Computed values

rev-vdW-DF2 run on 5L WS2 (AbA BcB AbA CaC AcA), sites lettered from the bottom, anions in capitals (remark: not checked against measurements) finished: spacing between the facing atomic planes of layers 1 and 2 (from the bottom) = 3.051 Å, spacing between the facing atomic planes of layers 2 and 3 (from the bottom) = 3.050 Å, spacing between the facing atomic planes of layers 3 and 4 (from the bottom) = 3.050 Å, spacing between the facing atomic planes of layers 4 and 5 (from the bottom) = 3.056 Å
r²SCAN+rVV10 run on polar orthorhombic (Pca21) ZrO2 with Nb on 12.5% of the cation sites and N on 6.25% of the anion sites, stress-free, one quasi-random Zr28Nb4O60N4 cell, uniform polarization reversal through the tetragonal structure (remark: the tetragonal structure is distorted) finished: volume per cation site (at the transition state) = 33.82 Å³, calculated band gap (at the transition state) = 3.1 eV
ωB97X-D3(BJ) run on gaseous PtF4⁻, doublet, anion of: platinum tetrafluoride finished: Hirshfeld charge on the Pt atom = 0.44 e, Hirshfeld charge on each F atom = -0.36 e, Hirshfeld spin population on the Pt atom = 0.71, Hirshfeld spin population on each F atom = 0.07
r2SCAN run on amorphous 4:2:3 indium-gallium-zinc oxide, O atom (bonded to 2 In, 1 Ga and 1 Zn; 3.86 Å from the defect) at interstitial H (charge +1; as a hydroxyl; nearest metals Zn at 2.2 Å, Zn at 2.6 Å, In at 2.6 Å, In at 2.7 Å and In at 2.8 Å) (remark: such values missed their lab check; a learned potential made the glass) finished: quadrupole coupling C_Q of ¹⁷O = -2.26 MHz, field-gradient asymmetry η = 0.78
RPBE//r²SCAN+rVV10 run on Cl-covered Ir(111) at a coverage of 7.9 Cl atoms/nm², starting from the clean surface, 0.76 nm² cell (remark: r2SCAN+rVV10 missed its lab check on level shifts) finished: work function = 5.69 eV, change in work function from the unmodified surface = 0.33 eV
rev-vdW-DF2 run on reaction Ti(N(CH3)2)2Cl2(g) + 3 SiH3N(CH3)2(g) → TiSi2(s) + 5 CH3NCH2(g) + SiCl2(g) + 7 H2(g) (remark: this method missed its lab check, putting depositions too far uphill) finished: electronic reaction energy = 8.35 eV, reaction free energy with each gas at 1 bar (200 °C) = 1.77 eV, reaction free energy with each gas at 1 bar (300 °C) = 0.63 eV, reaction free energy with each gas at 1 bar (400 °C) = -0.52 eV
harmonic transition-state theory on rev-vdW-DF2 run on surface reaction AlHCl2_ads → AlHCl_ads + Cl_ads on single-crystal Co(0001) (remark: this method missed its lab check on barriers; a bond is so stretched that an adsorbate may be little more than its pieces; the path may not begin at the reactant's pose) finished: log10 of the forward rate constant in s⁻¹ (200 °C) = 12.5, log10 of the forward rate constant in s⁻¹ (300 °C) = 12.4, log10 of the forward rate constant in s⁻¹ (400 °C) = 12.4
r2SCAN run on α-quartz SiO2 [P3221], C on Si's site next to interstitial Li, charge +1 finished: Bader charge of O (mean over 2 atoms 1.2 Å from the defect's centre) = -1.40 e, Bader charge of O (mean over 2 atoms 2.3 Å from the defect's centre) = -1.40 e, Bader charge of Si (mean over 2 atoms 2.8 Å from the defect's centre) = 3.23 e, Bader charge of O (mean over 3 atoms 3.1 Å from the defect's centre) = -1.63 e, Bader charge of Si (mean over 4 atoms 3.6 Å from the defect's centre) = 3.23 e, Bader charge of Si (one atom 3.9 Å from the defect's centre) = 3.23 e
PBEsol (partly with r²SCAN force constants) + T-matrix and Boltzmann transport run on α-Al2O3, Sn replacing Al (Sn_Al), charge +1, no free-carrier scattering, averaged over directions (remark: the same calculation in r2SCAN missed its lab check on dopants that give free carriers; the defect's scattering is probably a little low) finished: threshold defect concentration (lowering the lattice thermal conductivity at 300 K by 10%) = 2.5e+19 cm⁻³, threshold defect concentration (lowering the lattice thermal conductivity at 300 K by 50%) = 4.6e+20 cm⁻³
r²SCAN+rVV10 run on anatase TiO2 co-doped with 1 Sc on Ti and 1 Cl on O sites per 8 formula units, lowest arrangement found, stress-free, space group P1 (remark: not checked against measurements; functionals give different space groups) finished: mean bond length of Ti = 1.942 Å, shortest bond of Ti = 1.824 Å, effective coordination number of Ti = 5.5, largest displacement of Ti from its ideal site = 0.22 Å, mean bond length of Sc = 2.089 Å, shortest bond of Sc = 2.007 Å
r²SCAN+rVV10//rev-vdW-DF2 run on the reaction MoI2* → MoI* + I* on Si-terminated hexagonal MoSi2(10-11) (remark: this method puts whole depositions too far uphill; the surface itself rearranges) finished: reaction energy (each species adsorbed separately) = -0.31 eV
PBEsol (partly with r²SCAN force constants) + T-matrix and Boltzmann transport run on ZnInGaO4 [R3m], V on Ga's site, ordered model, charge +2, no free-carrier scattering, averaged over directions (remark: the same calculation in r2SCAN missed its lab check on dopants that give free carriers; the defect's scattering is probably a little low; the real, disordered material conducts heat much less well) finished: lattice thermal conductivity at 300 K (1e17 defects/cm³) = 23.2 W/(m K), lattice thermal conductivity at 300 K (1e18 defects/cm³) = 23.2 W/(m K), lattice thermal conductivity at 300 K (1e19 defects/cm³) = 23.0 W/(m K), lattice thermal conductivity at 300 K (1e20 defects/cm³) = 21.2 W/(m K), lattice thermal conductivity at 300 K (1e21 defects/cm³) = 14.6 W/(m K)
LDA run on rutile TiO2 with 1 Ge for Ti in 8 formula units, (101) film clamped to the lattice of MoO2, space group P1, the ideal rutile cell's axes (remark: not checked against measurements) finished: lattice constant a = 4.587 Å, lattice constant b = 4.814 Å, lattice constant c = 2.884 Å, volume per formula unit = 31.80 Å³, largest deviation of a cell angle from 90° = 3.1 degrees
r2SCAN run on amorphous 4:1:1 indium-gallium-zinc oxide, O atom (bonded to 2 In and 1 Ga; 2.57 Å from the defect) at an O vacancy holding one H (charge +1; as H on metal; the missing O was bonded to 3 In and 1 Zn; nearest metals In at 2.0 Å, In at 2.2 Å, Zn at 2.3 Å, In at 2.4 Å and Zn at 3.2 Å) (remark: not checked against measurements; a learned potential made the glass; without the cell's charged background, about 0.2 eV higher per unit of positive charge; with the core hole its sign may differ) finished: initial-state O 1s binding-energy shift (relative to its element's mean in the defect-free film) = 0.32 eV, initial-state O 1s binding-energy shift (relative to the same atom without the defect) = 0.34 eV
detailed balance with unit sticking on rev-vdW-DF2 run on CH3CHCH2(ads) on TaSi2(10-12) with Si termination (remark: this method missed its lab check on binding energies) finished: log10 of the desorption rate constant in s⁻¹ (200 °C) = 7.6, log10 of the desorption rate constant in s⁻¹ (300 °C) = 9.4, log10 of the desorption rate constant in s⁻¹ (400 °C) = 10.6
a mean-field microkinetic model on RPBE//rev-vdW-DF2 (worse than guessing on published processes) run on thermal ALD cycle MoCl5 → purge → SiH4 → purge for Mo3Si on the Si-terminated (110) surface of Mo3Si, doses: 10 Pa for 2 s then 100 Pa for 10 s, with 5 s purges (remark: this model missed its lab check; some by-products' volatility is assumed; etching; that may be false, as this functional puts deposition too far uphill; the amount may depend on the film's assumed reach) finished: net Mo growth per cycle (200 °C) = -0.99 atoms/nm², net Si growth per cycle (200 °C) = -0.33 atoms/nm², net Mo growth per cycle (300 °C) = -11 atoms/nm², net Si growth per cycle (300 °C) = -3.8 atoms/nm², net Mo growth per cycle (400 °C) = -11 atoms/nm², net Si growth per cycle (400 °C) = -3.8 atoms/nm²
r²SCAN+rVV10 run on a-HfO2 (6.7 OH/nm²), surface O atom (bonded to H and Hf, and to Mo of the adsorbate; 0.1 Å below the adsorbate-free surface's top heavy atom) beside intact adsorbed MoO2Cl2, coverage 0.84 per nm² (remark: one small patch, and a learned potential made the glass) finished: bond length O-H = 0.96 Å, bond length O-Hf = 2.12 Å, bond length O-Mo (to the adsorbate) = 2.27 Å
harmonic transition-state theory on rev-vdW-DF2 run on the reaction SiHF2* → SiHF* + F* on Mo(110) (remark: this method missed its lab check on barriers) finished: log10 of the forward rate constant in s⁻¹ (200 °C) = 7.8, log10 of the forward rate constant in s⁻¹ (300 °C) = 8.6, log10 of the forward rate constant in s⁻¹ (400 °C) = 9.3, log10 of the backward rate constant in s⁻¹ (300 °C, per site at unit coverages) = 6.9
HSE06 (partly with r²SCAN force constants) + T-matrix and Boltzmann transport run on C [Fd-3m], La on C's site, charge +1, no free-carrier scattering, 1e20 defects/cm³ (remark: the same calculation in r2SCAN missed its lab check on dopants that give free carriers; from a small supercell, whose images affect the defect strongly) finished: mean phonon-defect scattering rate from the force-constant change alone (4 THz) = 0.28 ns⁻¹, mean phonon-defect scattering rate from the force-constant change alone (6 THz) = 1.5 ns⁻¹, mean phonon-defect scattering rate from the force-constant change alone (8 THz) = 5.1 ns⁻¹, mean phonon-defect scattering rate from the force-constant change alone (12 THz) = 40 ns⁻¹, mean phonon-defect scattering rate from the force-constant change alone (16 THz) = 210 ns⁻¹, mean phonon-defect scattering rate from the force-constant change alone (24 THz) = 150 ns⁻¹
PBEsol run on a 5-atom Ru cluster on Rh(111), lowest form found, unreacted with the surface (remark: the same calculation in r2SCAN+rVV10 missed its lab check) finished: binding energy per atom against isolated adatoms (positive if bound) = 1.03 eV, energy to detach one atom as an isolated adatom = 1.25 eV, energy per atom relative to the bulk metal = 1.39 eV, binding energy per atom against free atoms (positive if bound) = 6.38 eV, energy to split into adsorbed clusters of 3 and 2 atoms = 1.79 eV
r²SCAN+rVV10 run on SiBCN glass (H atomic fraction 8%, model stoichiometry Si28B24N54C8H10), reaction B-C + NH3 → B-NH2 + H-C of one molecule with one B-C bond, at one 1.62 Å bond picked as typical, with the attacked B bonded to 2 N and 1 C, and the leaving C to 3 B and 1 Si at angles of 104°, 113° and 133° to the bond, with the molecule beside it, before it reacts (remark: the glass is a bond-switching model; other bonds change too) finished: Bader charge of the attacked B = 2.14 e, Bader charge of the leaving C = -2.58 e, Bader charge of the molecule's N = -1.33 e, Bader charge of the transferred H = 0.45 e
HSE06 run on Li-Ta co-doped wurtzite AlN with 8.33% Li and 8.33% Ta on the cation sites, stress-free, one quasi-random Al40Li4Ta4N48 cell finished: static permittivity perpendicular to c (at fixed strain) = 8.84, static permittivity along c (at fixed strain) = 13.48
CCSD(T)//PBE0-D3(BJ) run on the gas-phase reaction TiF4 + NH3 → TiF3(NH2) + HF (remark: not checked against measurements) finished: reaction enthalpy at 298 K = 84.9 kJ/mol
TASK on r²SCAN geometries run on silicon (space group Fd-3m) substitutionally doped with boron to 7.7×10²⁰ atoms/cm³ (1.56 atomic percent), periodic array of neutral dopants, at the undoped r2SCAN lattice, no spin-orbit coupling (remark: not checked against measurements) finished: band velocity relative to the undoped band's (corrected for the array's band folding, at the Fermi surface) = 1, spectral weight kept by the unfolded band (at the Fermi surface) = 99 %, share of the band on B (at the Fermi surface) = 2.2 %, share of the band on the replaced atom before doping (at the Fermi surface) = 1.6 %
PBEsol run on Ca-Zr co-doped wurtzite Al0.75Sc0.25N with 4.17% Ca and 4.17% Zr on the cation sites, stress-free, one quasi-random Al32Sc12Zr2Ca2N48 cell, single domain (remark: not checked against measurements) finished: elastic constant C11 = 282 GPa, elastic constant C12 = 145 GPa, elastic constant C13 = 128 GPa, elastic constant C33 = 202 GPa, elastic constant C44 = 91 GPa
LAK on r²SCAN geometries run on amorphous 2:2:1 indium-gallium-zinc oxide, Ga atom (bonded to 4 O; 2.84 Å from the defect) at interstitial H (charge +1; as a hydroxyl; nearest metals Ga at 2.4 Å, Zn at 2.6 Å, In at 2.7 Å, Ga at 2.8 Å and In at 2.9 Å) (remark: such values missed their lab check; a learned potential made the glass) finished: quadrupole coupling C_Q of ⁷¹Ga = 23.2 MHz
r2SCAN run on amorphous 2:1:1 indium-gallium-zinc oxide, O atom (bonded to 1 In and 2 Ga; 3.40 Å from the defect) at interstitial H (charge -1; as a hydroxyl; nearest metals Zn at 2.5 Å, Zn at 2.6 Å, In at 2.6 Å, In at 2.8 Å and Ga at 2.8 Å) (remark: not checked against measurements; a learned potential made the glass; metals trap two of the electrons, and in HSE06 such forms are almost never as stable as charge +1; includes a lasting rearrangement of the glass; without the cell's charged background, about 0.2 eV higher per unit of positive charge; with the core hole its sign may differ) finished: initial-state O 1s binding-energy shift (relative to its element's mean in the defect-free film) = 0.32 eV, initial-state O 1s binding-energy shift (relative to the same atom without the defect) = 0.15 eV
optB88-vdW//rev-vdW-DF2 run on conversion of the ring substituent C(CH2)(CH3) to C(CH)(CH3) in adsorbed cyclo[C(C(CH2)(CH3))CHCHC(CH3)CHCH] by O*, with formation of OH*, on Ru(10-11) (remark: the same calculation in rev-vdW-DF2 missed its lab check) finished: activation barrier from the separately adsorbed reactants = 1.42 eV
scalar-relativistic Hartree-Fock run on an isolated pair of neutral Ga and Sr atoms, lowest electronic state found, relative to the separate atoms (remark: not checked against measurements) finished: interaction energy (0.25 Å apart) = 11911.7 eV, interaction energy (0.3 Å apart) = 7647.6 eV, interaction energy (0.35 Å apart) = 5129.9 eV, interaction energy (0.4 Å apart) = 3591.8 eV, interaction energy (0.45 Å apart) = 2558.5 eV, interaction energy (0.5 Å apart) = 1874.4 eV
optB88-vdW//rev-vdW-DF2 run on the reaction AlH(CH3)* → AlH* + CH3* on Al/Ir-terminated IrAl(110) (remark: the same calculation in rev-vdW-DF2 missed its lab check; a bond is so stretched that an adsorbate may be little more than its pieces; the barrier may be far too high, as the path may not begin at the reactant's lowest pose; an earlier saddle may be higher) finished: activation barrier from the adsorbed reactant = 1.48 eV
r2SCAN run on interfacial Ni in the Cu(111)/N-TaN(0001) coincidence interface (N-terminated TaN, WC structure type), most stable site, one solute atom per 0.66 nm², matched at 4:3 surface cells, rotated by 30°, TaN strained by -0.6% and -0.6% (remark: an idealized interface, with no sites tried inside the TaN) finished: shortest Ni-N distance from the solute = 2.00 Å, shortest Ni-Cu distance from the solute = 2.47 Å, Bader charge of the Ni solute = 0.33 e, Hirshfeld magnetic moment of the Ni solute = 0.00 μB, Voronoi volume of the Ni solute = 10.6 Å³
rev-vdW-DF2 run on AlClF on the mixed aluminum/nickel-terminated NiAl (110) surface finished: net Bader charge on the adsorbate = 0.16 e, work function change on adsorption (one adsorbate per 0.94 nm²) = 0.43 eV, highest harmonic wavenumber of the adsorbate = 569 cm-1